Calculated properties

Task: estimate the GGA-PBEsol result for SrLiFeO3 in P2/m.
Answer: density 4.309 g/cm3, ⟨d_NN⟩ 1.941 Å, lattice parameter a 5.946 Å, unit-cell parameter b 3.427 Å, c 7.918 Å and β angle of the conventional unit cell 108.6 degrees

Task: estimate the r²SCAN result for hexagonal dirubidium carbonate (Rb2CO3) in P63/mcm.
Answer: density 3.713 g/cm3, ⟨d_NN⟩ 1.838 Å, lattice parameter a 5.756 Å, c 7.200 Å and average Rb-site bond length (6 nearest neighbors) 2.914 Å
In experiments on Rb2CO3 (P21/c), the density is 3.468 g/cm³.

Task: estimate the rev-vdW-DF2 result for In2B4N3P3 in P3m1 (remark: doubtful: the cells may differ in a second way, such as a distortion that only some of them made, so their differences needn't come from the stated change).
Answer: density 4.109 g/cm3, ⟨d_NN⟩ 1.968 Å, c 21.88 Å and average distance from the In site to its first coordination shell 2.231 Å

Task: estimate the r2SCAN+D3(BJ) result for Mo4S3Te5 in Pm.
Answer: density 6.539 g/cm3, ⟨d_NN⟩ 2.567 Å, lattice parameter a 6.034 Å, unit-cell parameter b 3.343 Å, c 14.13 Å and β angle of the conventional unit cell 95.15 degrees

Q: What does GGA-PBEsol give for fluorite-type tin(IV) oxide (remark: doubtful)?
A: The density is 7.592 g/cm3.
In the lab, SnO2 (P42/mnm) shows a density of 7 g/cm³ (288 to 298 K).

Q: What does GGA-PBEsol give for cubic silver tantalate?
A: The density is 9.023 g/cm3, the ⟨d_NN⟩ is 2.143 Å, the lattice parameter a is 3.958 Å and the average Ta-site bond length (6 nearest neighbors) is 1.979 Å.
Measurements on AgTaO3 (perovskite type) find a density of 9.244 g/cm³ (X-ray cell volume).

Task: estimate the GGA-PBE result for HfSi2N4 in I-42d.
Answer: density 6.471 g/cm3, ⟨d_NN⟩ 1.801 Å, lattice parameter a 7.143 Å, c 5.848 Å and average Hf-site bond length (4 nearest neighbors) 2.127 Å

Task: estimate the GGA-PBEsol result for MgZnTe2 in R-3m.
Answer: density 5.884 g/cm3, ⟨d_NN⟩ 2.874 Å, lattice parameter a 4.077 Å, c 20.29 Å and average Mg-site bond length (6 nearest neighbors) 2.948 Å

Q: What does r²SCAN give for monoclinic YAl2N3 in C2/c?
A: The density is 4.702 g/cm3, the ⟨d_NN⟩ is 2.023 Å, the lattice parameter a is 5.177 Å, the unit-cell parameter b is 9.958 Å, the c is 5.282 Å and the β angle of the conventional unit cell is 106.5 degrees.

Q: What does GGA-PBE give for LuLaCrGa6 in F-43m?
A: The density is 7.427 g/cm3, the ⟨d_NN⟩ is 2.652 Å, the lattice parameter a is 8.885 Å and the average Lu-site bond length (12 nearest neighbors) is 3.154 Å.

Q: What does GGA-PBE give for cubic cesium trichlorogermanate?
A: The density is 3.402 g/cm3, the ⟨d_NN⟩ is 2.891 Å, the lattice parameter a is 5.339 Å and the average Ge-site bond length (6 nearest neighbors) is 2.670 Å.
Experiment gives it a = 5.475 Å (cubic, 448 K). Experiment gives CsGeCl3 (hexagonal) a density of 3.15 g/cm³ (298 K).

Q: What does GGA-PBE give for monoclinic Ba2LaTaO6 in C2/m?
A: The density is 6.974 g/cm3, the ⟨d_NN⟩ is 2.194 Å, the lattice parameter a is 10.58 Å, the unit-cell parameter b is 6.131 Å, the c is 6.193 Å and the β angle of the conventional unit cell is 125.1 degrees.

Task: estimate the PBE+D3(BJ) result for hexagonal cadmium(II) telluride (CdTe) in P63/mmc.
Answer: density 7.199 g/cm3, ⟨d_NN⟩ 3.025 Å, lattice parameter a 4.256 Å, c 7.059 Å and shortest distance between cadmium and a neighbouring atom 3.025 Å
Measurements on CdTe (F-43m) find a density of 5.9 g/cm³ (298 K).

Q: What does r²SCAN give for TaSi4CGe4 in Imm2?
A: The density is 5.119 g/cm3, the ⟨d_NN⟩ is 2.262 Å, the lattice parameter a is 3.687 Å, the unit-cell parameter b is 3.841 Å, the c is 27.29 Å and the average Ta-site bond length (2 nearest neighbors) is 2.080 Å.

Q: What does GGA-PBEsol give for trigonal Ni2NBr in P3m1?
A: The density is 6.366 g/cm3, the ⟨d_NN⟩ is 1.960 Å, the lattice parameter a is 3.237 Å, the c is 6.073 Å and the average distance from the Ni site to its first coordination shell is 1.839 Å.

Q: What does GGA-PBE give for Al2PSb in P3m1?
A: The density is 3.400 g/cm3, the ⟨d_NN⟩ is 2.471 Å, the lattice parameter a is 4.131 Å, the c is 6.831 Å and the average Al-site bond length (4 nearest neighbors) is 2.545 Å.